Computed values

compound, space group, system, theory, result
ZnPtF6, R-3, temperature: 300, "Boltzmann equation in PET-OMat, on a structure that the potential relaxed and DFT didn't", "relative coherence contribution to the lattice thermal conductivity at 300 K (BTE, machine-learned potential) 4.84 %; proportion of heat-carrying phonon scattering due to 4-phonon interactions at 300 K (Peierls-Boltzmann equation, machine-learning force field) 9.5 %; κ-weighted median phonon MFP (MLIP, BTE, 300 K) 23.5 nm; BTE-calculated a-axis lattice thermal conductivity κ_L at T = 300 K using a machine learning potential (MLP) 4.87 W/(m·K); b-axis lattice thermal conductivity at 300 K (machine-learned interatomic potential, phonon BTE) 4.87 W/(m·K); c-axis κ_lat at 300 K from Boltzmann transport with a machine-learned force field 6.85 W/(m·K)"
Hf4S7Cl, P3m1, (0001) surface, r2SCAN+rVV10, surface energy 0.16 J/m2
CoZn, C2221, -, DFT (r2SCAN), net spin moment 0.84 μB per atom
Cu3Hg2Ga3Si4Te16, P-4, temperature: 300, DFT (r2SCAN), "lattice thermal conductivity along the c axis at 300 K (BTE, r2SCAN) 1.89 W/(m·K)"